{"compound": "a regular Si-O bond near the interface of HfO2/SiO2 on Si0.75Ge0.25(001) strained to Si", "system": "1.7 Å into the amorphous SiO2 from interface 1, the upper (001) face of Si0.75Ge0.25 against SiO2, total charge 0, reaction: among the atoms of Si-O + H2O, a step that breaks Hf-O and O-H and forms O-H and Si-O", "method": "RPBE", "remark": "one path at one site in one model; an end point may not be fully relaxed; not checked against measurements", "EIS relative to neutral site + H₂O(g) [eV]": -0.98, "final-state energy relative to the isolated neutral site and gas-phase H₂O [eV]": 1.35}